Compound; Symmetry; Case; Functional; Remark; B 1s core-level shift relative to the perfect crystal [eV]
BN; F-43m; C on N's site next to S on N's site, charge 0, atom: B with 1 C at 1.54 Å, 2 N at 1.55 Å and 1 S at 1.78 Å, 1.5 Å from the defect; HSE06 ΔSCF on r2SCAN geometries; such values missed their lab check, which had only other elements; -1.40